BaLa2FeS5 (space group I4/mcm), Cr substituting for Fe, 1 in 4 / r2SCAN+rVV10 (remark: doubtful: it includes the strain energy of another functional's geometry) / energy of substitution -0.26 eV
Zr$_2$Ta$_2$WC$_5$ (space group C2/m), oxygen-on-carbon substitution ($\mathrm{O_{C}}$) (next to 3 Ta and 3 Zr), 1 in 15 / GGA-PBEsol / energy of substitution -3.25 eV
orthorhombic zinc germanium nitride (space group Pna2$_1$), tin-on-germanium substitution ($\mathrm{Sn_{Ge}}$), 1 in 8 / GGA-PBEsol / energy of substitution 1.23 eV
Y3Ni6Al2 (space group Im-3m), Zn substituting for Al, 1 in 8 / HSE / energy of substitution 0.66 eV
MgWPt2 (space group P4/mmm), Cd substituting for Mg, 1 in 8 / optB86b-vdW (remark: doubtful: it includes the strain energy of another functional's geometry) / energy of substitution 0.77 eV
FeCo5Ga6 (space group C2/m), Cd substituting for Ga (next to 6 Co and 2 Fe), 1 in 12 / PET-MAD-S 1.6 (machine-learned potential) / energy of substitution 1.78 eV
In6GaPAs6 (space group Imm2), Sn substituting for In (site 4 of 6), 1 in 12 / DFT-LDA (remark: doubtful: it includes the strain energy of another functional's geometry) / energy of substitution 0.97 eV
Ba2ScRuO6 (space group Fm-3m), Eu substituting for Ba, 1 in 6 / GGA-PBEsol (remark: not the ground state) / energy of substitution -0.23 eV
VRh$_3$Ga$_2$ (space group P4/mmm), zinc-on-gallium substitution ($\mathrm{Zn_{Ga}}$), 1 in 8 / HSE / energy of substitution 0.44 eV
TiCo2Al (space group P4/mmm), Nb substituting for Ti, 1 in 8 / GGA-PBEsol / energy of substitution 1.06 eV
TaRhCu$_4$ (space group F$\bar{4}$3m), iron-on-rhodium substitution ($\mathrm{Fe_{Rh}}$), 1 in 4 / GGA-PBEsol / energy of substitution 1.52 eV
Ag$_2$CuSbS$_4$ (space group I$\bar{4}$2m), phosphorus-on-sulfur substitution ($\mathrm{P_{S}}$), 1 in 16 / r2SCAN+SOC (remark: doubtful: it includes the strain energy of another functional's geometry) / energy of substitution 1.06 eV
Ca4MgAg5 (space group P4/mmm), Hf substituting for Ca (8-fold site), 1 in 16 / GGA-PBEsol / energy of substitution 0.92 eV
ordered HgS$_{0.25}$Te$_{0.75}$ (space group P$\bar{4}$m2), zinc-on-mercury substitution ($\mathrm{Zn_{Hg}}$) (next to 4 Te), 1 in 16 / PET-OMat-S (machine-learned potential) / energy of substitution -0.60 eV
V$_6$WGe (space group Pm$\bar{3}$), manganese-on-tungsten substitution ($\mathrm{Mn_{W}}$), 1 in 4 / GGA-PBEsol / energy of substitution -0.64 eV
LaVO4 (space group P21/c), W substituting for V, 1 in 4 / r2SCAN+rVV10 / energy of substitution 2.58 eV
Au$_2$Ag$_3$In$_2$ (space group C2/m), palladium-on-silver substitution ($\mathrm{Pd_{Ag}}$) (next to 5 Ag, 4 Au and 3 In), 1 in 12 / r2SCAN+SOC (remark: doubtful: it includes the strain energy of another functional's geometry) / energy of substitution -0.55 eV
PbCd$_2$STe$_2$ (space group P3m1), mercury-on-cadmium substitution ($\mathrm{Hg_{Cd}}$) (next to 4 Te), 1 in 8 / optPBE-vdW / energy of substitution 0.77 eV
Mg$_2$NiO$_4$ (space group Imma), cobalt-on-nickel substitution ($\mathrm{Co_{Ni}}$), 1 in 8 / HSE (remark: doubtful: it includes the strain energy of another functional's geometry) / energy of substitution -0.52 eV
manganese aluminum boride MAB phase, palladium-on-aluminum substitution ($\mathrm{Pd_{Al}}$), 1 in 5 / HSE (remark: doubtful) / energy of substitution -7.73 eV
CdHg$_2$S$_3$ (space group Cc), selenium-on-sulfur substitution ($\mathrm{Se_{S}}$) (site 3 of 3), 1 in 18 / PET-MAD-S 1.6 (machine-learned potential) / energy of substitution 0.02 eV
calcium metasilicate-walstromite, copper-on-calcium substitution ($\mathrm{Cu_{Ca}}$) (site 3 of 3), 1 in 6 / SOGGA / energy of substitution 6.73 eV
Sr$_4$In$_2$N (space group I4$_1$/amd), phosphorus-on-nitrogen substitution ($\mathrm{P_{N}}$), 1 in 4 / GGA-PBEsol / energy of substitution 0.48 eV
tetragonal yttrium dicarbide, nitrogen-on-carbon substitution ($\mathrm{N_{C}}$), 1 in 16 / r2SCAN+rVV10 / energy of substitution -1.11 eV